First-principles data

| compound | space group | case | theory | remark | result |
|---|---|---|---|---|---|
| Bi2Cs2Lu2S | I4/mmm, #139 | - | r2SCAN+SOC | - | D(E) averaged from about 0.4 eV below to about 0.4 eV above EF 0.198 states/eV per atom |
| Ga3LaZn | I4mm, #107 | Al(Ga) (5-fold site), 1 of 15 replaced | TM | - | D(E) averaged from about 0.4 eV below to about 0.4 eV above EF 0.272 states/eV per atom |
| Ag2Al7Y3 | R-3m, #166 | Zr(Y) (20-fold site), dopant: Zr, 16.7% | HSE06 | - | D(E) averaged from about 0.4 eV below to about 0.4 eV above EF 0.276 states/eV per atom |
| Ca3NTe | Pm-3m, #221 | - | HSEsol | - | D(E) averaged from about 0.4 eV below to about 0.4 eV above EF 0.279 states/eV per atom |
| Pt2Sn2Zn3 | P63/mmc, #194 | - | HSEsol | - | D(E) averaged from about 0.4 eV below to about 0.4 eV above EF 0.226 states/eV per atom |
| Si2Ta2W | P4/mbm, #127 | neutral v(W), 30-atom supercell | r2SCAN+SOC | - | D(E) averaged from about 0.4 eV below to about 0.4 eV above EF 0.502 states/eV per atom |
| CrNb2Ru3 | R-3m, #166 | - | vdW-DF-C09 | - | D(E) averaged from about 0.4 eV below to about 0.4 eV above EF 1.048 states/eV per atom |
| In3La5 | C2/c, #15 | neutral v(In) (next to 2 In and 8 La), 32-atom supercell | HSE06 | - | D(E) averaged from about 0.4 eV below to about 0.4 eV above EF 0.824 states/eV per atom |
| GePdTi | P-6m2, #187 | - | r²SCAN | - | D(E) averaged from about 0.4 eV below to about 0.4 eV above EF 0.544 states/eV per atom |
| NaO4Pt3 | Pm-3n, #223 | C(O), 1 of 16 replaced | HSE06 | - | D(E) averaged from about 0.4 eV below to about 0.4 eV above EF 0.115 states/eV per atom |
| AuY3Zn2 | P-3m1, #164 | - | r2SCAN+rVV10 | - | D(E) averaged from about 0.4 eV below to about 0.4 eV above EF 0.656 states/eV per atom |
| Mo2Sb3 | C2/m, #12 | Cd(Sb) (site 3 of 3), 1 of 18 replaced | r²SCAN | doubtful: the average over energy may be far from the value at the Fermi level itself, and can even change the other way | D(E) averaged from about 0.4 eV below to about 0.4 eV above EF 0.467 states/eV per atom |
| Au2Ag | I41/amd | - | SCAN | - | D(E) averaged from about 0.4 eV below to about 0.4 eV above EF 0.297 states/eV per atom |
| MoO4Y | I41/amd, #141 | - | LDA | - | D(E) averaged from about 0.4 eV below to about 0.4 eV above EF 0.598 states/eV per atom; spin polarization ratio near the Fermi energy 40.49 %; highest spin magnetic moment among all atomic sites 0.661 μ_B |
| AgPd3Zn | C2/m, #12 | - | GGA-PBEsol | - | D(E) averaged from about 0.4 eV below to about 0.4 eV above EF 0.491 states/eV per atom |
| EuNiSi2 | Cmcm, #63 | Hf(Eu), 1 of 8 replaced | GGA-PBEsol | not the ground state | D(E) averaged from about 0.4 eV below to about 0.4 eV above EF 1.612 states/eV per atom; spin polarization ratio near the Fermi energy 75.06 %; total spin magnetic moment of the cell 47.12 μ_B; highest spin magnetic moment among all atomic sites 6.596 μ_B |